DFT results

## (2×1) Si0.5Ge0.5(100) with one fluorine atom chemisorbed on each atom of the surface dimers, etch step (*Ge)2(*GeF)SiF + HF(g) → (*Ge)(*GeF)SiF2 + *GeH (HF breaking the Si-Ge back bond), Si site with initial bond lengths Si-F 1.59 Å and Si-Ge 2.38, 2.38, 2.46 Å, breaking the 2.38 Å bond, 1.22 nm² cell
r2SCAN+rVV10 results
remark: one random arrangement of the alloy
newly formed Si–F bond distance in the product state: 1.58 Å
newly formed Ge–H bond distance in the product state: 1.54 Å

## HfF4(100), reaction Hf(acac)3* + F* → Hf vacancy + HfF(acac)3(g) at a top Hf atom (originally bonded to 6 F), 1.52 nm² cell
RPBE//r2SCAN+rVV10 results
remark: not checked against measurements; a state may be metastable
desorption energy of the volatile etch product: -1.66 eV

## CH3C(NH)NH2 adsorbate on Co(0001)
r2SCAN+rVV10//rev-vdW-DF2 results
remark: the same calculation in rev-vdW-DF2 missed its lab check
E_ads (negative if bound): -1.64 eV
formation energy relative to CH4(g), NH3(g) and H2(g): 1.54 eV

## rutile GeO2 (P4_2/mnm, tetragonal), interstitial H atom next to N replacing O, energetically preferred configuration in each charge state
HSE06 results
remark: the supercell may bias an open shell's anisotropy; not checked against measurements
ε(+1/0) − E_VBM at ΔV/V = -1.5% (hydrostatic): 0.353 eV
ε(+1/0) − E_VBM at ΔV/V = +1.5% (hydrostatic): 0.430 eV
Fermi level above EV at which the stable charge state changes between +1 and 0, with -2% biaxial strain in the (001) plane: 0.352 eV
Fermi level above EV at which the stable charge state changes between +1 and 0, with +2% biaxial strain in the (001) plane: 0.457 eV
defect level E(+1/0) − Ev in the most stable orientation, uniaxially stressed along [100] to -1% strain: 0.397 eV
defect level E(+1/0) − Ev in the most stable orientation, uniaxially stressed along [100] to +1% strain: 0.409 eV

## breaking of the Ge-O bond in a cluster model of GeO2, GeCl(OH)2-OGeH3, on reaction with F⁻ in the aqueous phase, with 3 extra explicit water molecules and 1 M etchant, via an associative route
PBE0-D3(BJ)/SMD//B3LYP-D4 results
remark: this method missed its lab check
ΔGRC relative to isolated reactants (T = 25 °C): 13.3 kJ mol⁻¹
ΔG‡(TS1) vs. separated reactants (Ge–F formation, 25 °C): 27.5 kJ mol⁻¹
ΔG of the first intermediate (adduct) vs. separated reactants at 25 °C: -3.7 kJ mol⁻¹
G_rel(TS2) at 25 °C (Ge–O bond making, isolated reactants = 0): 40.4 kJ mol⁻¹
second-intermediate free energy referenced to the free reactants (adduct, 25 °C): 29.7 kJ mol⁻¹
G(TS3, 2 H transfers) − ΣG(isolated reactants) at 25 °C: 57.0 kJ mol⁻¹

## O vacancy near the interface of SiO2 deposited on the polar faces of GaN, 3.6 Å deep in a-SiO2 on Ga-face GaN (0001), interface 1, 2 Si neighbours
TASK results
remark: one site in one model; shallow levels aren't counted; a nearby site is lower; a lower state of another sort isn't counted
energetically favoured charge state with EF at the top of the GaN valence band: 2 e
thermodynamically stable charge state at EF = E_CBM in GaN: 0.00 e

## the third transition state in the aqueous cleavage of the B-O bond of B(OH)2-OB(OH)2 (a cluster model of B2O3) by H3PO4, 3 further explicit waters, etchant at 1 mol/L, associative path; at this point: B-O breaks
ωB97M-V/SMD//B3LYP-D4 results
B–O(leaving group) Wiberg bond index: 0.29
IAO partial charge of the central B: 0.92 e
leaving O atom charge (IAO): -0.67 e

## fluorinated monoclinic HfO2(-111) surface at a F coverage of 18.3 nm⁻², top Hf atom (originally bonded to already come out onto the surface, 6.3 Å from its site, and has 6 F) carrying 2 NH3, on a reconstructed surface, cell area 1.31 nm²
r2SCAN+rVV10 results
remark: the surface has many rebuilt forms, and lower ones may exist; the surface is metastable, as it has a lower form
Bader net atomic charge (NAC) of Hf: 2.81 e
sum of the Bader charges of the ligands: 0.27 e
Hf atom outward displacement: -0.29 Å
length of the shortest bond between Hf and a surface atom: 2.15 Å
residual coordination number of the Hf atom to the surface: 3

## gaseous C2H3⁺, singlet, cation of: vinyl radical
ωB97X-D3(BJ) results
stockholder (Hirshfeld) charge on the CH group: 0.54 e
stockholder (Hirshfeld) charge on the CH2 group: 0.46 e

## bare W(110), ordered monolayer of the amine C18H39N (R-NH2 → RNH2*, R = octadecyl), 3.54 molecules per nm², 1 per cell
optB88-vdW on rev-vdW-DF2 geometries results
remark: not checked against measurements; noisy by about 0.05 eV
work function of the bare surface: 5.06 eV

## gaseous Ru(PF3)3, name: tris(trifluorophosphine)ruthenium
r2SCAN-D4//ωB97X-D3(BJ) results
remark: not checked against measurements
VDE (anion): 3.19 eV

## Br-passivated Ge(001)-(2×1), reaction H(g) + Br* → HBr(g) (abstraction by a radical) at a surface Ge atom, periodic surface cell, 2.56 nm²
rev-vdW-DF2//r2SCAN+rVV10 results
remark: r2SCAN+rVV10 missed its lab check on barriers; no saddle was found
energetic span δE, max(Ej − Ei) with state j after state i, desorption included: 0.34 eV

## isolated neutral Be–Tl atom pair, lowest state found, referenced to the free atoms
scalar-relativistic PBE0 results
remark: not checked against measurements; lacks spin-orbit coupling, which matters here
interaction energy ΔE_int at 2.2 Å: -0.308 eV
interaction energy ΔE_int at 2.4 Å: -0.584 eV

## SiO2 in non-crystalline form, one Ar atom, diffusion bottleneck of a single cell, in an Si8O8 ring, centered 2.03 Å from the closest atom of the guest-free glass, closest contact d(Ar–O) = 2.62 Å
r2SCAN on r2SCAN+rVV10 geometries results
remark: not checked against measurements; a learned potential made the glass
permeation energy barrier ΔE_perm (top of the easiest pathway through the glass, with the free gas as zero): 1.38 eV
energy barrier for diffusion along the easiest path through the glass (highest point minus lowest-energy site): 1.48 eV

## HfO2 with the tetragonal P42/nmc structure, 0% biaxial strain relative to the polar phase's (011) plane, lowest-energy orientation for this phase
LDA results
remark: not checked against measurements
short lattice constant of the pseudocubic cell: 4.992 Å
second-longest pseudocubic lattice parameter: 4.993 Å
largest of the three pseudocubic cell lengths: 5.182 Å

## dissociative electron ionisation of isolated BCl3(OH2) (products: BCl3, H2O⁺, 2 e⁻)
r2SCAN-D4//ωB97X-D3(BJ) results
remark: not checked against measurements
0 K thermochemical threshold energy: 12.57 eV

## layered hexagonal (held flat) GaN with La on 16.7% of the cation sites, clamped to the wurtzite phase's (0001) plane at +2% biaxial strain, one quasi-random Ga40La8N48 cell
r2SCAN+rVV10 results
average QTAIM atomic charge of Ga: 1.63 e
average QTAIM atomic charge of La: 1.87 e
average QTAIM atomic charge of N: -1.67 e

## SiO2/Si(001), Si dangling bond (backed by three Si, a model of the Pb1 centre) near the interface, 0.6 Å into the Si from interface 2, total charge 0, reaction: Si-H + NH3 → Si-NH2 + H2
r2SCAN+rVV10 results
remark: one path at one site in one model; an end point may not be fully relaxed; more than one step, with one saddle converged; not checked against measurements
activation energy of the reverse reaction: 1.54 eV

## Al_i in amorphous Ti35Al15N50, optimized from starting points in the largest free-volume pockets, avg. over sites
r²SCAN results
remark: not checked against measurements; a learned potential made the glass
solution energy relative to bulk Al: 0.46 eV

## gas-phase SiH2Cl2 activation by RhCl(PF3) through oxidative addition to yield RhH(SiHCl2)Cl(PF3)
ωB97X-D3(BJ) results
silicon–hydrogen distance across the broken bond in the product: 2.57 Å
Mayer bond index for the cleaved Si-H bond in the product: 0.06
distance between the newly bonded Rh and Si atoms in the product: 2.24 Å
Rh–Si Mayer bond order in the product (new bond): 1.07
distance between the newly bonded Rh and H atoms in the product: 1.51 Å
Rh–H Mayer bond order in the product (new bond): 0.91

## a-InGaZnO4 model prepared by cooling at 3 K/ps, O atom (bonded to 1 In, 1 Ga and 2 Zn at 1.85 to 2.42 Å), no defects, quench #3
r²SCAN results
remark: such values missed their lab check; a learned potential made the glass; the sign means little, as η is near 1
C_Q (e²qQ/h) of ¹⁷O: -2.49 MHz
asymmetry parameter η of the electric field gradient tensor: 0.91

## gas-phase reaction Y(dmap)3 + H2O → Y(OH)(dmap)2 + Hdmap, dmap: 1-dimethylamino-2-propoxo
transition-state theory on PBE0-D3(BJ) results
remark: not checked against measurements; the saddle lies below the separated products; the reactants first form a complex; the barrier from the reactants' complex may be much higher
log10 of the pseudo-first-order rate constant in s⁻¹ at 100 Pa of co-reactant and 200 °C: 5.6
log10 of the pseudo-first-order rate constant in s⁻¹ at 100 Pa of co-reactant and 300 °C: 6.4
log10 of the pseudo-first-order rate constant in s⁻¹ at 100 Pa of co-reactant and 400 °C: 5.8

## amorphous Al2O3 with 7.2 OH per nm², reaction [C4H9O3P]H* + MoF6 → [C4H9O3P]MoF5* + HF at a full inhibitor layer of butylphosphonic acid (bound by BuPO3H2 + OH* → PC4H10O3* + H2O; 5.4 per nm²), 1.11 nm² cell, gas at 10 Pa
transition-state theory on HSE06-D3(BJ)//r2SCAN+rVV10 results
remark: not checked against measurements; one patch of a glass that a learned potential made; the reference layer relaxed to a lower form; the slab has a lower form; with estimated vibrations
Arrhenius activation energy at 400 °C, relative to the adsorbed state: 1.72 eV
log10 of the surface reaction rate constant relative to the adsorbed state, k in s⁻¹, T = 400 °C: -1.8
log10 of the backward rate constant (s⁻¹) at 400 °C: 7.6
log10 of the reaction probability per surface collision at 400 °C: -15.5

## one Ru atom on free-standing monolayer 1H-MoS2 with two neighbouring S vacancies in the upper face, where it lands from above, in a periodic sheet of 79 atoms
r2SCAN+rVV10 results
highest occupied molecular orbital (HOMO) energy with respect to the vacuum on the atom's side of the sheet: -5.48 eV
LUMO level, with the atom-side vacuum level as zero: -4.76 eV

## SiHBr2* → SiBr2* + H* on the Si/Ti-terminated C54-TiSi2(131) surface (lattice parameters a < b < c)
harmonic transition-state theory on r2SCAN+rVV10//rev-vdW-DF2 results
remark: the same calculation in rev-vdW-DF2 missed its lab check on barriers; a reactant or product has no intact minimum
200 °C forward rate constant, log10(k/s⁻¹): 5.2
300 °C forward rate constant, log10(k/s⁻¹): 6.6
400 °C forward rate constant, log10(k/s⁻¹): 7.6

## breaking of the In-O bond in a cluster model of In2O3, In(OH)2(H2O)-OIn(OH)2(H2O), on reaction with Cl⁻ in the aqueous phase, 3 additional explicit waters, etchant concentration 1 mol/L, via initial coordination of the entering group to the metal
LC-ωPBE-D3(BJ)/SMD//B3LYP-D4 results
remark: this method missed its lab check; includes the metal's uptake of water; the metal may hold too few waters; forms with a further bridge, which can be much lower, were left out
ΔGRC relative to isolated reactants (T = 25 °C): -24.5 kJ mol⁻¹
ΔG‡(TS1) vs. separated reactants (In–Cl formation, 25 °C): -13.2 kJ mol⁻¹
ΔG(separated reactants → intermediate) at 25 °C, with the bond still intact and a new ligand other than water on the metal: -43.7 kJ mol⁻¹
relative free energy of TS2 at 25 °C (In-O cleavage, separated reactants taken as zero): -3.1 kJ mol⁻¹
free energy of the product complex with respect to the isolated reactants at 25 °C: -12.8 kJ mol⁻¹

## rocksalt-structured AlN with 8.33% of its cation sites taken by Ca and 8.33% by Zr, no applied stress, one SQS realization with cell contents Al40Ca4Zr4N48
r²SCAN results
remark: not checked against measurements
cell length a: 4.187 Å

## the aqueous conversion of [Hg(NH3)2(H2O)3]²⁺ (trigonal bipyramidal, singlet) to [Hg(NH3)2(H2O)]²⁺ (T-shaped, singlet), balanced by liquid water
ωB97M-V/SMD//B3LYP-D4 with no outer waters results
remark: not checked against measurements
ΔG°(25 °C): -7.0 kJ mol⁻¹

## gas-phase reaction IrH(PF3)4 → Ir(PF3)4 + H
r2SCAN+rVV10//PBE0-D3(BJ) results
remark: not checked against measurements
ΔrH(298 K): 335.6 kJ mol⁻¹

## vacuum-separated ZrO2 (001) slab containing 4 cation layers and constructed from the monoclinic structure (space group P21/c), per face and per 27 Å² cell: 2 O exchanged, each for 2 F
one-shot HSE06 on r2SCAN+rVV10 orbitals and geometries results
remark: not checked against measurements
surface energy γ (mean of both faces, relative to the crystal and free HF and H2O at 0 K): -1.0 J/m2
relative energy ΔE with the bulk m-phase (P21/c) and isolated HF and H2O at 0 K as reference states: -406.0 meV per cation
reaction energy relative to the bare film per O replaced by 2 F, consuming HF and releasing H2O (negative if favorable): -2.026 eV
ionisation energy change ΔIE from the bare film (bulk band-edge reference, two-face average): 1.70 eV

## Mo(110)-(2×1) with 0.5 ML of O in threefold hollow sites, C atom (in C2H6N; bonded to 3 H and N; one of 2 alike) of the adsorbed product of the step SiMe3(NMe2) → SiMe3* + NMe2*, surface coverage 0.89 nm⁻²
r2SCAN+rVV10 results
remark: the product may have lower forms
C-H bond length (min): 1.09 Å
d_max(C–H): 1.10 Å
internuclear distance of the carbon-nitrogen bond: 1.47 Å
perpendicular height above the outermost heavy atom of the adsorbate-free substrate: 1.7 Å

## gas-phase dissociation n-C6H14 → CH3CHCH2CH2CH2CH3 + H, parent molecule: hexane
B2GP-PLYP-D3(BJ)//ωB97X-D3(BJ) results
remark: not checked against measurements
D_0: 4.08 eV